We ran DFT (r2SCAN) on Pt2ZnSi2 [C2/m] and found that its mean Bader charge (Pt) is -1.24 e, its mean Bader charge (Zn) is 0.60 e and its mean Bader charge (Si) is 0.94 e.

When WNi6Al [P4/mmm] is calculated with DFT (r2SCAN), the mean Bader charge (W) is 0.84 e, the mean Bader charge (Ni) is -0.47 e and the mean Bader charge (Al) is 1.95 e.